First-principles data

Task: estimate the r2SCAN result for Lu2MoWN6 (R3).
Answer: mixing energy relative to LuWN3 and LuMoN3 in the R3c structure 2.883 meV/atom